Simulation summary

* wurtzite AlN with Ca on 18.8% of the cation sites and compensating vacancies on 6.25% of the N sites, stress-free, one quasi-random Al39Ca9N45 cell: DFT-LDA ε⊥(0) relative to c at fixed strain 9.77, εzz (static, z ∥ c) at constant strain 15.04
* hydroxylated monoclinic ZrO2(-111), with 4.5 bridging OH per nm², reaction O-[C3H9Si]* + Zr(NMe2)4 → O-Zr(NMe2)3* + [C3H9Si]NMe2 (Zr(NMe2)4 = tetrakis(dimethylamido)zirconium) at a full inhibitor layer of (dimethylamino)trimethylsilane (bound by SiMe3(NMe2) + H* → SiC3H9* + C2H7N; 3.0 per nm²), less one molecule per cell,, 1.33 nm² cell, gas at 10 Pa: transition-state theory on ωB97M-V//r²SCAN+rVV10 (remark: not checked against measurements; from a constrained structure, not a true saddle; the top may be a constrained point on the way into the layer; with estimated vibrations) base-10 logarithm of the per-site net rate in s⁻¹ at 150 °C, assuming no competing reactions -9.4, base-10 logarithm of the per-site net rate in s⁻¹ at 250 °C, assuming no competing reactions -8.8, base-10 logarithm of the per-site net rate in s⁻¹ at 350 °C, assuming no competing reactions -8.4
* bare Ru(0001), surface Ru atom (bonded to 9 Ru, and to C and W of the adsorbate; level with the adsorbate-free surface's top heavy atom; one of 2 alike) beside the adsorbed product of the step W(CO)5* → W(CO)4* + CO* (earlier: W(CO)6 dissociates at its bond to CO), coverage 0.99 per nm²: r²SCAN ΔSCF on r²SCAN+rVV10 geometries (remark: its lab check passed, but had no case like this; the product may have lower forms) BE(Ru 3d5/2) relative to the Fermi edge with single-line experimental calibration 279.82 eV, Ru 3d5/2 BE shift from the substrate signal -0.17 eV, initial-state contribution to the Ru 3d5/2 core-level shift relative to the substrate peak -0.22 eV, Ru 3d5/2 XPS shift due to final-state effects, measured from the substrate's own peak 0.05 eV
* amorphous Ga-Zn oxide (Ga:Zn = 5:1), Zn atom (bonded to 4 O at 2.01 to 2.15 Å), defect-free, quenched sample 1: r²SCAN (remark: such values missed their lab check; a learned potential made the glass; the sign means little, as η is near 1) C_Q (e²qQ/h) of ⁶⁷Zn 15.5 MHz, EFG asymmetry parameter η 1